DFT results

According to r2SCAN, the (-111) surface of Fe3CoSi4 (space group P1, no. 1) has a specific surface energy of 2.1 J/m^2.

At the HSE06 level, Sm2O2Te (space group I4/mmm, no. 139) (remark: or more, without spin-orbit coupling) shows a HSE06 electron effective mass along the heaviest direction of 50 m0.

According to r2SCAN, the (411) surface of Pu2C3-type thorium sesquicarbide has a specific surface energy of 1.4 J/m^2.

At the HSE06 level, ZnBeTe2 (space group P-4m2) shows a calculated smallest direct gap of 2.37 eV.

According to r2SCAN, HoCoSb (space group F-43m) has a formation enthalpy of -0.6 eV per atom.

At the r2SCAN+rVV10 level, Mg3AsP (space group P3m1, no. 156) shows a formation enthalpy of -0.8 eV per atom.

At the HSE06 level, CuCdPt2O6 (space group Cmmm, no. 65) shows a calculated smallest direct gap of 2.09 eV.

At the r2SCAN level, potassium tetrasilicate (space group C2/m, no. 12) shows a B0 of 31 GPa.

According to r2SCAN, Y3GaN (space group Pm-3m, no. 221) has a density of 5.48 g/cm3, an E_hull (compound itself excluded from the hull) of -15 meV per atom, a cohesive energy (E_coh) of 5.12 eV per atom and an electronic density of states at the Fermi level N(EF) of 0.37 per eV per atom.

According to r2SCAN, La3NiO (space group Pnma, no. 62) has a V/N of 23 Å³/atom.

At the r2SCAN level, the (121) surface of Ti4N3 (space group P2/c) shows a specific surface energy of 1.8 J/m^2.

At the r2SCAN level, MgZrAlB6 (space group Pbam) shows a density of 4.08 g/cm3, a cohesive energy (E_coh) of 5.79 eV per atom and an electronic density of states at the Fermi level N(EF) of 0.156 per eV per atom.